At the HSE06 (relaxed in HSE06) level, a substitutional H on an O site in amorphous indium yttrium oxide (In/Y = 5/1) (avg. over sites) (remark: a learned potential made the glass; not checked against measurements; leaves out levels buried in the valence band, so may be too shallow; some of its traps are shallow in r2SCAN, and may ionise in a larger cell) shows a position of the filled Kohn-Sham defect state relative to the CBM, q = -1 of -0.70 eV.